Computed values

Compound, Space group, Case, measured, Functional, Remark, Result
CaPtGe (100) surface, "Imm2, No. 44", 8.6 Å thick film, -, r2SCAN meta-GGA, -, vacuum work function 3.59 eV
Pd5Sn, Cmme, "(110) surface, 4.5 Å film", -, r2SCAN meta-GGA, -, calculated E_gap 0.00 eV
La₆SbTe₃S₂, "C2/m, No. 12", "phosphorus substitutional on sulfur (P(S)), 1 of 6 replaced", -, r2SCAN meta-GGA, -, substitution energy 0.81 eV
TaMnB₄, "P6/mmm, No. 191", -, -, DFT (PBEsol), -, density of states within about 0.4 eV of the Fermi energy 0.294 states/eV per atom; maximum spin magnetic moment on a single atom 1.971 μB
Y₆ScAlN₈, "R3̄m, No. 166", "neutral nitrogen interstitial (Nᵢ), 48-atom cell, chemical potentials of the pure elements", -, optB88-vdW, doubtful: it includes the strain energy of another functional's geometry, E_f 1.20 eV
ScAgGa, P31m, "Au substituting for Ag (next to 3 Ga and 6 Sc), 1 in 9", -, r2SCAN meta-GGA, -, density of states within about 0.4 eV of the Fermi energy 0.415 states/eV per atom
BaPdZnAl, "R3m, No. 160", "neutral palladium-on-zinc antisite defect (Pd(Zn)), 32-atom cell, chemical potentials of the pure elements", -, optB88-vdW, doubtful: it includes the strain energy of another functional's geometry, E_f -0.59 eV
Hf2Rh2In, P4/mbm, "(101) surface, 10.3 Å film", -, HSEsol, -, calculated E_gap 0.00 eV
1T-hafnium diselenide, "P3̄m1, No. 164", -, band gap 1.1 eV, HSE06 hybrid DFT, -, calculated widest gap in the density of states around EF 1.180 eV; calculated energy of the lowest unoccupied state relative to the highest occupied state 1.180 eV
Fe₄Pd₄Ni, "I4/mmm, No. 139", -, -, HISS, -, calculated E_gap 0.00 eV
Ca₂LaRuO₆, "Pc, No. 7", "sodium substitutional on calcium (Na(Ca)) (6-fold site), 1 of 8 replaced", -, DFT (PBEsol), not the ground state, substitution energy 3.40 eV
Ti₂MoAl, -, "slab model of the (110) surface, thickness ~14 Å, Nb replacing the outermost Ti atoms", -, mBEEF, -, density of states within about 0.2 eV of the Fermi energy 0.755 states/eV per atom